Calculated properties

r²SCAN+rVV10 predicts that C28H28N4O2S2 [P-1] has a CBM effective mass of 31.00 m₀.
r²SCAN+rVV10 gives ordered Rb$_{0.5}$Li$_{0.5}$HgCl$_{3}$ [R-3] an in-plane (ab) hole effective mass of 2.9 m₀.
r²SCAN predicts that LuAgSn intermetallic [P-62m] has a G-modulus of 43.9 GPa, a Young modulus of 112 GPa, a Poisson's coefficient ν of 0.28, a theoretical density of 9.87 g/cm3, an inverse volume compressibility of 83.5 GPa and a universal elastic anisotropy (A$_{U}$) of 0.19.
r²SCAN+rVV10 predicts that AuRb$_{4}$HCl$_{2}$ [P2/m] has a hole eff. mass (b direction) of 4.1 m₀ and an effective mass of holes at 10° to the c-axis of 30 m₀.
r²SCAN+rVV10 predicts that the strontium antimonide Sr$_{5}$Sb$_{3}$ [P6$_{3}$/mcm] has a normalized volume derivative of the magnetic moment, (V/M)(dM/dV) of -0.12 and an inverse volume compressibility of 32.0 GPa.
r²SCAN predicts that PdAgZn2 [Fm-3m] has an absorptive part of the interband relative permittivity at 0.5 eV of 11, an absorptive part of the interband relative permittivity at 0.75 eV of 3.5, an absorptive part of the interband relative permittivity at 1 eV of 1.9, an absorptive part of the interband relative permittivity at 1.25 eV of 1.2, an absorptive part of the interband relative permittivity at 1.5 eV of 0.70 and an absorptive part of the interband relative permittivity at 2 eV of 0.38.
r²SCAN gives KCO$_{2}$N$_{6}$ [P-1] an n-type DOS effective mass of 3.7 m₀, a 300 K effective density of conduction-band states N$_{C}$ of 1.8e+20 cm^-3, an E$_{CB2}$ − E$_{CB1}$ of 0.73 eV, a hole effective mass m$_{h}$* of 3.4 m₀, a m$_{h}$* (DOS) of 5.6 m₀ and an effective valence band density of states (300 K) of 3.3e+20 cm^-3.
r²SCAN predicts that Ti$_{3}$InAl$_{2}$ intermetallic [P4/mmm] has an absorptive part of the interband relative permittivity at 0.5 eV of 41, an absorptive part of the interband relative permittivity at 0.75 eV of 39, an absorptive part of the interband relative permittivity at 1 eV of 26, an absorptive part of the interband relative permittivity at 1.25 eV of 21, an absorptive part of the interband relative permittivity at 1.5 eV of 19 and an absorptive part of the interband relative permittivity at 2 eV of 17.
r²SCAN gives FrIF$_{2}$ [R-3m] a mean Bader effective charge Q$_{B}$ of Fr of 0.94 e, a mean Bader effective charge Q$_{B}$ of I of 0.54 e and a mean Bader effective charge Q$_{B}$ of F of -0.74 e.
r²SCAN predicts that Nb4GaGe [P4/mcc] has an average volume per atom of 17.0 Å³ per atom.
r²SCAN gives the lithium neodymium germanide LiNd$_{4}$Ge$_{4}$ [Pnma] a 5d orbital population per Nd atom (occupied states) of 2.1, a centroid of the occupied Nd 5d PDOS (E$_{F}$ = 0) of -2.07 eV, a 4s orbital population per Ge atom (occupied states) of 1.4, a centroid of the occupied Ge 4s PDOS (E$_{F}$ = 0) of -8.25 eV, a 4p orbital population per Ge atom (occupied states) of 3.0 and a centroid of the occupied Ge 4p PDOS (E$_{F}$ = 0) of -2.10 eV.
r²SCAN predicts that Ho$_{2}$FeGa$_{8}$ intermetallic [P4/mmm] has an elastic constant C$_{11}$ of 159 GPa, an elastic constant C$_{12}$ of 30.7 GPa, an elastic constant C$_{13}$ of 47.1 GPa, an elastic constant C$_{33}$ of 159 GPa, an elastic constant C$_{44}$ of 50.5 GPa and an elastic constant C$_{66}$ of 47.5 GPa.
r²SCAN predicts that the strontium iridium silicide SrIr$_{3}$Si$_{2}$ [Imma] has an unscreened Drude plasma energy of 4.39 eV, a minimum unscreened ħω_p over polarizations of 2.40 eV, a ħω of the lowest plasmon of 17.83 eV, a plasmonic figure of merit −ε′/ε″ at 633 nm of 0.05, an absorptance averaged over the solar spectrum in the opaque limit of 43 % and a visible light transmittance of a 10 nm film of 37 %.
r²SCAN predicts that Y$_{3}$Cu$_{2}$Ag intermetallic [P4/mmm] has a plasma energy ħω_p of 4.85 eV, an rms band velocity at the Fermi level of 5.94 ×10⁵ m/s, a ρλ of 12.7 ×10⁻¹⁶ Ω m², a minimum plasma frequency of 4.63 eV, a largest principal value of ω$_{p}$ of 4.96 eV and a product of resistivity and electron mean free path along the most favourable axis of 11.8 ×10⁻¹⁶ Ω m².
r²SCAN gives the hafnium niobium nitride HfNbN [P4/nmm] an E$_{form}$ of -1.23 eV/atom.
r²SCAN predicts that BaErReN4 [P21/m] has a Re–N nearest-neighbor distance of 1.77 Å, an Er–N nearest-neighbor distance of 2.30 Å and a Ba–N nearest-neighbor distance of 2.67 Å.
r²SCAN+rVV10 shifted to the HSE06 gap gives ZnAg$_{2}$SiTe$_{4}$ [I-4] a n$_{o}$(589 nm) of 3.60 and a n (E ∥ c, λ = 589 nm) of 3.58.
r²SCAN predicts that ZnGa$_{3}$Al$_{2}$ intermetallic [P-1] has an unscreened Drude plasma energy of 10.29 eV, a minimum unscreened ħω_p over polarizations of 9.59 eV, a ħω of the lowest plasmon of 14.14 eV, a plasmonic figure of merit −ε′/ε″ at 633 nm of 1.1, an absorptance averaged over the solar spectrum in the opaque limit of 12 % and a visible light transmittance of a 10 nm film of 7 %.
r²SCAN predicts that Ti$_{3}$Bi$_{2}$ intermetallic [R-3m] has an average volume per atom of 21.6 Å³ per atom.
r²SCAN predicts that Fe$_{2}$SrPN [Cmcm] has a 3d orbital population per Fe atom (occupied states) of 6.6, a centroid of the occupied Fe 3d PDOS (E$_{F}$ = 0) of -3.14 eV, a 3p orbital population per P atom (occupied states) of 4.2, a centroid of the occupied P 3p PDOS (E$_{F}$ = 0) of -4.15 eV, a 2p orbital population per N atom (occupied states) of 4.5 and a centroid of the occupied N 2p PDOS (E$_{F}$ = 0) of -3.50 eV.
r²SCAN+rVV10 predicts that C$_{6}$H$_{7}$NS [P-1] has an effective mass of holes at 15° to the ac-plane normal of 14 m₀, an effective mass of holes at 17° to the a-axis of 27 m₀ and a hole effective mass at 13° from the normal to the ab plane of 40 m₀.
r²SCAN predicts that the copper beryllium gallium sulfide CuBe$_{2}$GaS$_{4}$ [I-42m] has an n-type DOS effective mass of 0.58 m₀, a 300 K effective density of conduction-band states N$_{C}$ of 1.1e+19 cm^-3, an E$_{CB2}$ − E$_{CB1}$ of 0.11 eV, a hole effective mass m$_{h}$* of 0.99 m₀, a m$_{h}$* (DOS) of 2.4 m₀ and an effective valence band density of states (300 K) of 9.5e+19 cm^-3.
r²SCAN predicts that Sc4AsSeS2 [P2/m] has a scandium 3d density of states at the Fermi energy per eV per scandium atom of 0.81, an arsenic 4s density of states at the Fermi energy per eV per arsenic atom of 0.004, an arsenic 4p density of states at the Fermi energy per eV per arsenic atom of 0.076, a selenium 4p density of states at the Fermi energy per eV per selenium atom of 0.078 and a sulfur 3p density of states at the Fermi energy per eV per sulfur atom of 0.045.
r²SCAN+rVV10 predicts that C30H30Gd2N2O16 [P-1] has an absolute value of eQV_zz/h at the gadolinium nucleus of 159 MHz and a maximum gadolinium nuclear quadrupole resonance (NQR) frequency of 90.7 MHz.
r²SCAN+rVV10 gives HgK$_{2}$GeCl$_{6}$ [R3] an ab-plane effective electron mass of 0.33 m₀ and a conduction-band effective mass along c of 0.43 m₀.
r²SCAN predicts that the potassium tungsten oxide K$_{4}$WO$_{5}$ [P-1] has an atomization energy per atom with SOC of 4.64 eV/atom.
r²SCAN gives Ti$_{5}$Rh$_{6}$In intermetallic [P2/m] a ⟨V$_{Bader}$⟩(Ti) of 9.6 Å^3, a ⟨V$_{Bader}$⟩(Rh) of 19.4 Å^3 and a ⟨V$_{Bader}$⟩(In) of 15.7 Å^3.
r²SCAN+U shifted to the HSE06 gap predicts that HfGeMoO$_{6}$ [P4$_{2}$nm] has a computed energy difference ΔE (absorption onset minus band gap) of 0.11 eV, an absorption threshold for vertical transitions at α = 10 μm⁻¹ of 3.73 eV, an α at 589 nm (direct transitions only) of 1.6 per μm and a η$_{max}$ of an ideal 0.5 μm thick solar cell (direct transitions only) of 12.2 %.
r²SCAN predicts that Rh$_{2}$BaAsP [I4mm] has a barium 5d density of states at the Fermi energy per eV per barium atom of 0.69, a rhodium 4d density of states at the Fermi energy per eV per rhodium atom of 0.74, an arsenic 4s density of states at the Fermi energy per eV per arsenic atom of 0.041, an arsenic 4p density of states at the Fermi energy per eV per arsenic atom of 0.51 and a phosphorus 3p density of states at the Fermi energy per eV per phosphorus atom of 0.34.
r²SCAN gives the rubidium potassium rhenium oxide Rb$_{4}$KReO$_{6}$ [C2/m] a ⟨V$_{Bader}$⟩(Rb) of 24.7 Å^3, a ⟨V$_{Bader}$⟩(K) of 20.5 Å^3, a ⟨V$_{Bader}$⟩(Re) of 8.9 Å^3 and a ⟨V$_{Bader}$⟩(O) of 15.5 Å^3.
r²SCAN predicts that HfZrPdCu [Amm2] has an inverse volume compressibility of 141 GPa.
r²SCAN+rVV10 shifted to the HSE06 gap predicts that the sodium lithium zinc bromide Na$_{2}$LiZnBr$_{5}$ [Cmc2$_{1}$] has a refractive index along the a axis at 589 nm of 1.83, a refractive index at 589 nm for light polarized along b of 1.83 and a n (E ∥ c, λ = 589 nm) of 1.85.